First-principles data

rVV10 run on B2 AgMg finished: density of states within about 0.2 eV of the Fermi level = 0.289 states/eV per atom, Drude plasma energy (mean over directions) = 8.428 eV, resistivity times mean free path, ρλ (mean over directions) = 9.289 10⁻¹⁶ Ω m²
LDA run on BaCuO3Sr [Imm2, no. 44], biaxial ε∥ = -1.5%, (001) plane finished: density of states within about 0.2 eV of the Fermi level = 0.120 states/eV per atom
WC run on O2RuSSr [P4/mmm, no. 123] finished: density of states within about 0.2 eV of the Fermi level = 0.693 states/eV per atom, spin polarisation near the Fermi level = 18.46 %
PBEsol run on vanadium carbide [Fm-3m, no. 225], cell parameters taken from TaC finished: density of states within about 0.2 eV of the Fermi level = 0.772 states/eV per atom, mean Fermi velocity = 3.669 10⁵ m/s, shear modulus (Hill average) = 109.6 GPa, Young's modulus (Hill average) = 246.9 GPa, elastic constant C11 = 210.3 GPa, elastic constant C12 = 60.31 GPa; vs expt.: unstrained VC (cubic, Fm-3m): Young's modulus 430 GPa
PBEsol run on C2MoV [P4/mmm, no. 123] finished: density of states within about 0.2 eV of the Fermi level = 0.539 states/eV per atom, mean Fermi velocity = 5.620 10⁵ m/s, shear modulus (Hill average) = 208.9 GPa, Young's modulus (Hill average) = 521.6 GPa, elastic constant C11 = 614.2 GPa, elastic constant C12 = 263.5 GPa
PBEsol run on Bi3As5 [R3m], at 2 GPa (remark: doubtful) finished: density of states within about 0.2 eV of the Fermi level = 0.080 states/eV per atom
PBE+D3(BJ) run on ordered VSSe0.5Te0.5 [P3m1, no. 156], cell parameters taken from Mo2S2SeTe finished: density of states within about 0.2 eV of the Fermi level = 0.579 states/eV per atom, spin polarisation near the Fermi level = -53.06 %, largest spin moment on one atom = 0.874 μB
PBEsol run on Al3Ni3TiW [R3m, no. 160], +3.6% [11-20]/[0001] shear strain finished: density of states within about 0.2 eV of the Fermi level = 0.471 states/eV per atom, energy relative to the unstrained cell = 2.661 meV/atom, shear stress = 1.801 GPa